DFT results

compound, system, theory, remark, result
amorphous HfSiO4, "reaction Hf-O + CH3OH → Hf-OCH3 + H-O of one molecule with one Hf-O bond, at one 1.98 Å bond picked for a low transition state, with the attacked Hf bonded to 6 O, and the leaving O to 1 Si and 1 Hf at an angle of 142° to the bond", PBE0-D3(BJ) on r2SCAN+rVV10 geometries, a learned potential made the glass, calculated HOMO–LUMO gap at Γ of the initial molecule-free cell 6.72 eV; calculated supercell band gap at Γ with the unreacted molecule nearby 6.79 eV
vitreous ZnSnO3, "reaction Sn-O + H2O → Sn-OH + H-O of one molecule with one Sn-O bond, a 2.29-Å bond chosen so that the product is low in energy, with 6 O on the attacked Sn and 2 Zn plus 2 Sn on the leaving O at 97°, 102° and 133° to the bond", PBE0-D3(BJ) on r2SCAN+rVV10 geometries, a learned potential made the glass; the attacked bond doesn't fully break, calculated HOMO–LUMO gap of the transition-state cell at Γ 3.12 eV; calculated supercell band gap at Γ in the product state 3.25 eV
vitreous GeSe2, "reaction Se-Se + H2S → Se-SH + H-Se of one molecule with one Se-Se bond, at one 2.36 Å bond picked as typical, with the attacked Se bonded to 1 Se and 1 Ge, and the leaving Se to 1 Ge and 1 Se at an angle of 98° to the bond", PBE0-D3(BJ) on r2SCAN+rVV10 geometries, a learned potential made the glass; the highest of 2 saddles, calculated HOMO–LUMO gap of the transition-state cell at Γ 2.08 eV
vitreous Hf2Si2O5N2, "reaction Hf-O + NH3 → Hf-NH2 + H-O of one molecule with one Hf-O bond, for one 1.96 Å Hf–O bond selected for low product energy, attacked Hf coordinated by 6 O, leaving O by 2 Hf, Hf–O–Hf angle 147°", r2SCAN+rVV10, a learned potential made the glass; the attacked bond doesn't fully break, calculated HOMO–LUMO gap of the transition-state cell at Γ 3.23 eV; calculated supercell band gap at Γ in the product state 3.33 eV